Simulation summary

When a neutral Fe vacancy defect (VFe) (next to 6 Fe and 2 Ni) in monoclinic NiCo2Fe5 (Pm, No. 6) (32-atom cell) is calculated with r²SCAN, the N(E) within ~0.4 eV of EF is 0.607 states/eV per atom, the spin polarisation of the electronic states near the Fermi level is -56.99 %, the total spin moment per cell is 71.12 μB and the maximum spin magnetic moment on a single atom is 3.048 μB.
When SrBeSbH (P3m1) is calculated with HSE06, the calculated maximum bandgap in the neighbourhood of the Fermi energy is 1.962 eV and the calculated gap between the highest occupied and lowest unoccupied levels is 1.962 eV.
We ran DD-PBE0 on GaPOS3 (P1) and found that its calculated maximum bandgap in the neighbourhood of the Fermi energy is 4.757 eV and its calculated gap between the highest occupied and lowest unoccupied levels is 4.757 eV.
We ran PBEsol on a neutral Cr vacancy defect (VCr) in hexagonal AlCrTa6C4 (P-6m2, No. 187) (48-atom cell) and found that its N(E) within ~0.4 eV of EF is 0.361 states/eV per atom, its spin polarisation of the electronic states near the Fermi level is -3.14 %, its total spin moment per cell is 1.608 μB and its maximum spin magnetic moment on a single atom is 0.593 μB.